When Hf3TiO8 (C2/m) is calculated with DD-RSH-CAM, the calculated Eg^dir is 5.454 eV.